First-principles data

At the r2SCAN level, the Na₂Ti₃O₇(100) surface (space group P2₁/m) (remark: may be polar) shows a γ_surf of 1.5 J m⁻².